Computed values

At the r2SCAN meta-GGA level, NaAl(CN2)2 (Pbcn) shows a CBM effective mass of 0.69 m_e.